First-principles data

[DFT (r2SCAN)] Ta₄Pt₄Si₃Ge [Cm, No. 8]: average distance between Ge and its 11 nearest neighbours = 2.787 Å, average distance between Si and its 11 nearest neighbours = 2.776 Å